native oxide of Co metal (wurtzite CoO(0001) model, 5.7 bridging OH groups per nm²), reaction [C6H5N]H* + HfCl4 → [C6H5N]HfCl3* + HCl at a full inhibitor layer of aniline (bound by aniline + OH* → C6H6N* + H2O; 3.6 per nm²), surface cell area 1.40 nm², p = 10 Pa by transition-state theory on rev-vdW-DF2//r2SCAN+rVV10 (remark: not checked against measurements; from a constrained structure, not a true saddle; other bonds change too; the products lie above the transition state; this method nearly closes the oxide's gap; with estimated vibrations) → log10 of the net rate per site in s⁻¹, ignoring competing reactions (150 °C) -30.9, log10 of the net rate per site in s⁻¹, ignoring competing reactions (250 °C) -22.1, log10 of the net rate per site in s⁻¹, ignoring competing reactions (350 °C) -16.3
pristine free-standing hexagonal SiO<sub>2</sub> bilayer with one Xe atom on it by transition-state theory on rev-vdW-DF2 on r2SCAN+rVV10 geometries (remark: not checked against measurements; rough, by a factor of ten or more; no tunnelling) → log10 of the rate of crossing the barrier through the sheet in s⁻¹ (per opening, from the gas at 1 bar, 25 °C) -46.6, log10 of the rate of crossing the barrier through the sheet in s⁻¹ (per opening, from the gas at 1 bar, 400 °C) -17.6
polar Pca2₁ phase of Hf<sub>0.5</sub>Zr<sub>0.5</sub>O<sub>2</sub> with 12.5 cat.% C, σ = 0, single SQS configuration, Hf<sub>14</sub>Zr<sub>14</sub>C<sub>4</sub>O<sub>64</sub> by r2SCAN+rVV10 → mean Bader charge of C 2.38 e, mean Bader charge of Hf 2.72 e, mean Bader charge of Zr 2.67 e, mean Bader charge of O -1.33 e
gas-phase electron-impact dissociative ionization Pt(OH) + e⁻ → OH⁺ + Pt + 2e⁻ by CCSD(T)//ωB97X-D3(BJ) (remark: not checked against measurements; a ground state's spin is unsure) → thermochemical threshold energy at 0 K 16.00 eV
intermediate in the aqueous cleavage of the Si-C bond of Si(OSiH3)3-CH3 (a cluster model of a low-k organosilicate) by HF with H3O⁺, 3 further explicit waters, etchant at 1 mol/L, its parts already together, associative path; at this point: adduct by B3LYP-D4/C-PCM → Si-C distance (bond to the leaving group) 1.860 Å, Si-F distance (new bond) 1.915 Å, angle between the new bond and the bond to the leaving group 90 degrees
anatase TiO2 with 1 Mg for Ti and 2 F for O in 8 formula units, lowest arrangement found, stress-free, space group Cm, the ideal anatase cell's axes a ≤ b, single domain at 0 K and fixed strain by DFT-LDA (remark: the same calculation in r2SCAN+rVV10 missed its lab check) → permittivity between fields of ±1 MV/cm (along a) 48.1, polarization induced by 1 MV/cm (along a, in the stiffer sense) 4.13 μC/cm², energy density stored at 1 MV/cm (along a, in the stiffer sense) 2.04 J/cm³, polarization induced by 1 MV/cm (along a, in the softer sense) 4.21 μC/cm², energy density stored at 1 MV/cm (along a, in the softer sense) 2.10 J/cm³
clean Si(001)-(2×1) apart from the reaction site, reaction Ga(CH3)2* → GaCH3* + CH3* (decomposition of an adsorbed fragment; the group's CH3 moves to a surface Si atom that is three or more bonds from its site, and its Ga atom bonds to a surface Si atom that is two bonds from its site) at the two atoms of one dimer (Si-Ga(CH3)2 and Si-CH3), 2.36 nm² simulation cell by rev-vdW-DF2//r2SCAN+rVV10 (remark: r2SCAN+rVV10 missed its lab check on barriers; a state with two lone dangling bonds may have a lower, spin-polarized form) → activation barrier 0.25 eV, reverse barrier 1.19 eV
the aqueous cleavage of the Si-O bond of SiF3-OSiH3 (a cluster model of SiO2) by HF2⁻, 3 further explicit waters, etchant at 1 mol/L, associative path by r2SCAN-D4/SMD//B3LYP-D4 (remark: this method missed its lab check; the change with temperature is unreliable; rough, as its top isn't a saddle) → log10 of the Eyring rate per bond in s⁻¹ (80 °C, 1 mol/L of etchant) 8.1
the gas-phase dissociative ionization e⁻ + Zn(CH2tBu)Cl → ZnCl⁺ + CH2tBu + 2 e⁻ by PBE0-D3(BJ)//ωB97X-D3(BJ) (remark: not checked against measurements) → thermochemical threshold energy at 0 K 11.95 eV
gas-phase dissociative electron attachment e⁻ + MoCl2(OMe) → MoCl2⁻ + OCH3 by ωB97M-V//ωB97X-D3(BJ) (remark: not checked against measurements) → thermochemical threshold energy at 0 K 1.43 eV
Si-C bond-breaking step in the aqueous etch of Si(OSiH<sub>3</sub>)<sub>3</sub>-CH<sub>3</sub> (cluster model of an organosilicate low-k dielectric) by water aided by ethylenediamine, 3 extra explicit H2O, [etchant] = 1 M, associative pathway by PBE0-D3(BJ)/SMD//B3LYP-D4 (remark: this method missed its lab check) → Gibbs energy barrier at 25 °C (largest rise from the reactants or any minimum reached first) 153.7 kJ/mol, log10 of the Eyring rate per bond in s⁻¹ (25 °C, 1 mol/L of etchant) -14.1
chlorine segregated at the Cu(111)∥C-terminated 3C-SiC(-1-1-1) coincidence interface, 1 solute per 0.72 nm², 13:9 surface unit cell match, twist angle 13.9°, SiC strain -1.4% and -1.4% by r2SCAN meta-GGA (remark: this method missed its lab check; an idealized interface, with no sites tried inside the SiC) → Rice-Wang change in the work of separation per solute atom (negative if embrittling) (solute on the Cu fracture surface) -3.04 eV, change in the work of separation per area (solute on the Cu fracture surface) -0.68 J/m²
(10-10) 180° domain wall in wurtzite Al<sub>0.630</sub>Sc<sub>0.370</sub>N, IDB* zigzag inversion boundary, a single random decoration of 216 lattice sites by LDA on r2SCAN+rVV10 geometries (remark: not checked against measurements) → wall energy 154 mJ/m², mean barrier for the wall to move one step, held flat 293 mJ/m²
the aqueous reaction HF + SiH(GeH3)(SiH3)2 → SiHF(SiH3)2 + GeH4, undissociated molecules at 1 mol/L in pure water, no explicit solvent by ωB97M-V/SMD//B3LYP-D4 (remark: checked against only a few measurements; the continuum hydrates HF too weakly) → Gibbs energy of reaction at 25 °C -77.3 kJ/mol, electronic energy of reaction -67.2 kJ/mol
the reaction CH3CH2I* → CH2CH2I* + H* on Mo(110) precovered with 2.7 CH2CHCH2 per nm², 1.12 nm² cell by harmonic transition-state theory on RPBE//rev-vdW-DF2 (remark: the barrier may be too high, as the path starts above the reactants' lowest state; the saddle is mainly another motion than the bond's breaking; further bonds break past the saddle) → log10 of the forward rate constant in s⁻¹ (200 °C) 6.9, log10 of the forward rate constant in s⁻¹ (300 °C) 7.9, log10 of the forward rate constant in s⁻¹ (400 °C) 8.5, log10 of the backward rate constant in s⁻¹ (300 °C, per site at unit coverages) 9.5
gas-phase reaction MoI → Mo + I by PBE0-D3(BJ) → Mo-I distance to the leaving ligand in the reactant 2.633 Å, total Wiberg-Mayer bond order to the leaving ligand 0.96, relaxed force constant of the bond that breaks 148 N/m, Bader charge on the leaving ligand in the reactant -0.52 e, electronic dissociation energy to unrelaxed fragments 279 kJ/mol
Si on S's site in free-standing monolayer 1T-HfS2 by dielectric-dependent range-separated hybrid r2SCAN (remark: depends on the cell's size; one charge is never the lowest in HSE06 (negative U); such values missed their lab check) → transition level above valence band (+1/0) 1.79 eV, transition level below conduction band (+1/0) 1.26 eV, transition level relative to the vacuum level (+1/0) -5.70 eV
polar orthorhombic (Pca21) ZrO2 with Sr on 6.25% of the cation sites and compensating vacancies on 3.12% of the O sites, (001) film at 0% biaxial strain, one quasi-random Zr30Sr2O62 cell, single domain, axis 1 the long one and 3 along the polarization as counted from fluorite by r2SCAN+rVV10 (remark: not checked against measurements) → piezoelectric constant e33 -1.59 C/m², piezoelectric constant e31 -1.23 C/m², piezoelectric constant e32 -2.11 C/m², piezoelectric constant e15 -0.30 C/m², piezoelectric constant e24 0.57 C/m²
La-substituted polar orthorhombic Hf<sub>0.5</sub>Zr<sub>0.5</sub>O<sub>2</sub> with La on 6.25% of cation sites and 1.56% of the O sites vacant to compensate it, ε<sub>xx</sub> = ε<sub>yy</sub> = -2% referred to the polar phase's (001) plane, this phase's own lowest-energy orientation, one SQS realization, Hf<sub>15</sub>Zr<sub>15</sub>La<sub>2</sub>O<sub>63</sub> by r2SCAN+rVV10 → volume per cation site 34.06 Å³, mean in-plane stress (positive if tensile) -1.0 GPa
the gas-phase reaction Ba(dmamp)2 → Ba(dmamp) + dmamp, dmamp: 1-dimethylamino-2-methyl-2-propoxo by PBE0-D3(BJ) → Ba-O distance to the leaving ligand in the reactant 2.335 Å, Ba-N distance to the leaving ligand in the reactant 2.867 Å, total Wiberg-Mayer bond order to the leaving ligand 0.37, Bader charge on the leaving ligand in the reactant -0.78 e, electronic dissociation energy to unrelaxed fragments 452 kJ/mol
cubic C [Fd-3m], substitutional sulfur, charge state +1, 1 unpaired electron, free-carrier scattering neglected, defect concentration 1 × 10²⁰ cm⁻³, T = 300 K, RTA by HSE06 (partly with r2SCAN force constants) + T-matrix and Boltzmann transport (remark: the same calculation in r2SCAN missed its lab check on dopants that give free carriers; leaves out scattering by the defect's spin or reorientation; from a small supercell, whose images affect the defect strongly; the force constants are rough) → phonon frequency (below which 50% of the heat is carried) 5.3 THz, phonon mean free path (below which 50% of the heat is carried) 2000 nm
AlOF (amorphous), reaction Al(CH3)2* + F* + CH4(g) → Al(CH3)3* + HF(g) at a top Al atom (originally bonded to 4 F and 2 O), reconstructed surface, 1.39 nm² cell by rev-vdW-DF2//r2SCAN+rVV10 (remark: not checked against measurements; a state may be metastable; one site of one small amorphous model) → reaction energy of the ligand's uptake 3.39 eV
single Ti atom on unsupported graphene with one V_C point defect by RPBE on r2SCAN+rVV10 geometries (remark: not checked against measurements; leaving the opening costs more) → barrier to pass through the sheet from where it lands 3.61 eV
orthorhombic Sr<sub>3</sub>Li<sub>4</sub>Sb<sub>4</sub> [Immm], r2SCAN-relaxed structure, a < b < c by r2SCAN + Boltzmann transport with a constant mean free path (remark: not checked against measurements; without dispersion, so weakly bound layers or chains may lie too far apart; its Fermi surface is small, so slight doping could change this greatly) → transverse orbital magnetoresistance Δρ/ρ (averaged over three axes, with field times mean free path at 100 T nm) 2.3 %, transverse orbital magnetoresistance Δρ/ρ (averaged over three axes, with field times mean free path at 1000 T nm) 100 %, longitudinal orbital magnetoresistance Δρ/ρ (averaged over three axes, with field times mean free path at 100 T nm) 0.37 %, longitudinal orbital magnetoresistance Δρ/ρ (averaged over three axes, with field times mean free path at 1000 T nm) 3.3 %
Ni2Ga3 [P-3m1], r2SCAN structure by r2SCAN with spin–orbit coupling + Boltzmann transport with a constant mean free path (remark: the same calculation in r2SCAN missed its lab check) → ordinary weak-field Hall coefficient at 295 K (negative if electron-like) (field along a) 1.73 ×10⁻¹⁰ m³/C, ordinary weak-field Hall coefficient at 295 K (negative if electron-like) (field along c) 3.09 ×10⁻¹⁰ m³/C, ordinary weak-field Hall coefficient at 295 K (negative if electron-like) (averaged over directions) 2.19 ×10⁻¹⁰ m³/C
wurtzite ZnO containing 41.7 at.% beryllium relative to total cations, cell and ions relaxed to zero stress, one Zn<sub>28</sub>Be<sub>20</sub>O<sub>48</sub> SQS cell, single ferroelectric domain by DFT-LDA (remark: not checked against measurements) → elastic constant C11 275 GPa, elastic constant C12 136 GPa, elastic constant C13 123 GPa, elastic constant C33 299 GPa, elastic constant C44 62 GPa
α-quartz SiO2(0001) with 9.7 geminal silanols per nm², etch step (*O)2SiF2 + COF2(g) → (*O)SiF3 + *OCOF (COF2 breaking the Si-O back bond), 1.44 nm² cell by HSE06-D3(BJ)//r2SCAN+rVV10 (remark: not checked against measurements) → adsorption energy before reaction (negative if bound) -0.37 eV, reaction energy (from the separated reactants to the product) 0.83 eV
homogeneous gas-phase silylation step MoBr<sub>4</sub> + Si<sub>2</sub>H<sub>6</sub> → Mo(SiH<sub>3</sub>)Br<sub>3</sub> + SiH<sub>3</sub>Br by ωB97X-D3(BJ) → Mo-Si distance (new bond in the first product) 2.46 Å, Mo-Si Mayer bond order (new bond in the first product) 1.04, Hirshfeld charge on the Mo in the first product 0.41 e, Si-Br distance (new bond in the second product) 2.21 Å, Si-Br Mayer bond order (new bond in the second product) 1.13, Hirshfeld charge on the Si in the second product 0.31 e
B2 CdAu, r²SCAN geometry by LAK (remark: the lattice has imaginary phonons at 295 K in one or more functionals) → product ρλ of resistivity and mean free path (constant mean free path) 9.34 ×10⁻¹⁶ Ω m²
monoclinic (P21/c) HfO2 with Y on 6.25% of the cation sites and Nb on 6.25% of the cation sites, stress-free, one quasi-random Hf28Y2Nb2O64 cell by HSE06 hybrid DFT (remark: not checked against measurements) → mean optical permittivity 4.33
InGaZnO<sub>4</sub> in the amorphous state, Ga atom (bonded to 4 O; 1.63 Å from the defect) at an O vacancy (charge 0; the missing O was bonded to 2 Ga and 1 Zn; nearest metals Ga at 1.6 Å, Zn at 1.6 Å, Ga at 1.7 Å, Zn at 3.1 Å and In at 3.3 Å) by HSE06 on r2SCAN geometries (remark: such values missed their lab check; a learned potential made the glass) → quadrupole coupling C_Q of ⁷¹Ga 8.0 MHz
wurtzite AlN with Ca on 25% of the cation sites and Zr on 25% of the cation sites, stress-free, one quasi-random Al24Ca12Zr12N48 cell by r2SCAN meta-GGA (remark: not checked against measurements) → lattice constant a 3.432 Å, lattice constant c 5.165 Å